First-principles data

Within HSE06, the Sc–F complex (Sc_Si–F_i) in 4H-silicon carbide (4H polytype, charge +1, spin 1/2, on the quasi-cubic site of Si, about Cs symmetry, nucleus: C with 3 Si at 1.82 to 1.85 Å and 1 Sc at 2.06 Å, 3.69 Å from the atom with the most spin, mean of 2 alike) is found to have a principal ¹³C hyperfine value (smallest in size) of -0.69 MHz, a principal ¹³C hyperfine value (middle in size) of -1.23 MHz, a principal ¹³C hyperfine value (largest in size) of 8.82 MHz and a core-polarization part of the isotropic ¹³C hyperfine coupling of -3.49 MHz.